Computed values

interstitial H near the interface of HfO2 on GaAs(110), 0.0 Å into the GaAs from interface 2, the lower (110) face of GaAs against HfO2, bonded to 1 H at charge +1, bonded to 1 Hf at charge -1 by TASK (remark: one site in one model; shallow levels aren't counted; the defect moves or rebonds away from this site) → stable charge with the Fermi level at the VBM of GaAs 1 e, stable charge with the Fermi level at the CBM of GaAs -1 e